When the reaction O-WF5* + AlEt3 → O-WEtF4* + AlEt2F (ligand swap with a co-reactant; following O-H* + WF6 → O-WF5* + HF; the grafted W is bonded to one O of the surface) on hydroxylated α-cristobalite SiO$_{2}$(101) with 4.9 single silanols per nm² (1.63 nm² surface cell) is calculated with HSE06-D3(BJ)//r2SCAN+rVV10 with a ωB97M-V cluster correction (remark: not checked against measurements; the saddle covers only part of the step), the activation energy from the adsorbed state is 0.65 eV, the ΔE‡ measured from the infinitely separated reactants is -0.69 eV, the ΔE‡_rev (adsorbed products) is 1.54 eV and the maximum uphill energy along the full pathway through desorption, from any state to any later one is 1.65 eV.

We ran r2SCAN+rVV10 on the reaction GeCl4(g) + H* → GeCl3* + HCl(g) (exchange with a surface group; the two bonds swap partners) at a surface Si atom on H-covered Si(110) (1.25 nm² cell) (remark: not checked against measurements) and found that its activation energy from the adsorbed state is 2.35 eV, its energy of the activated complex with the isolated reactants taken as zero is 2.02 eV, its ΔE‡_rev (adsorbed products → TS) is 2.24 eV and its maximum rise in energy from any state to a later one on the full reaction and desorption profile is 2.35 eV.

We ran r2SCAN+rVV10 on the reaction N-H* + MoCl5 → N-MoCl4* + HCl at a full inhibitor layer of butanoic acid (bound by nPrCOOH + NH2* → C4H7O2* + NH3; 4.3 per nm²) on amorphous Si$_{3}$N$_{4}$, surface groups: 4.3 NH$_{2}$/nm² + 4.3 NH/nm² (1.16 nm² supercell) (remark: not checked against measurements; from a constrained structure, not a true saddle; its edge-sharing tetrahedra may be unusually reactive; its electronic state is in doubt; one patch of a glass that a learned potential made; the slab has a lower form) and found that its activation barrier from the adsorbed state is 1.85 eV.

We ran rev-vdW-DF2//r2SCAN+rVV10 on the reaction H* + H* → H2(g) (recombinative desorption; both atoms leave one Ge atom) with both atoms from the first of two neighbouring top atoms that aren't dimerised (GeH-H and GeH-H) on H-covered Si(001)-2×1, with its top three layers of Ge (2.36 nm² surface cell) (remark: r2SCAN+rVV10 missed its lab check on barriers) and found that its E$_{act}$ is 1.50 eV and its ΔE‡_rev (adsorbed products) is 0.72 eV.